Calculated properties

- intermetallic Ta3Nb4Zn in No. 123: r²SCAN electronic density of states N(E_F) with SO coupling 1.14 per eV per atom, cohesive energy per atom with spin-orbit coupling (SOC) 6.19 eV/atom
- Ti5Sn3S in P63/mcm: r²SCAN electronic density of states N(E_F) with SO coupling 0.61 per eV per atom
- intermetallic Y4IrAl3 in No. 25: r²SCAN electronic density of states N(E_F) with SO coupling 0.74 per eV per atom, cohesive energy per atom with spin-orbit coupling (SOC) 4.77 eV/atom
- Pr3Ir4Ge13 (praseodymium iridium germanide) in No. 223: r²SCAN electronic density of states N(E_F) with SO coupling 0.37 per eV per atom
- intermetallic HfCoIn5 in No. 123: r²SCAN electronic density of states N(E_F) with SO coupling 0.41 per eV per atom
- Ac2CoSi3 (actinium cobalt silicide) in No. 69: r²SCAN electronic density of states N(E_F) with SO coupling 0.44 per eV per atom
- intermetallic Ca2Ni2Sn3 in No. 12: r²SCAN electronic density of states N(E_F) with SO coupling 0.46 per eV per atom
- intermetallic La2Ni4CuSn3 in No. 115: r²SCAN electronic density of states N(E_F) with SO coupling 0.68 per eV per atom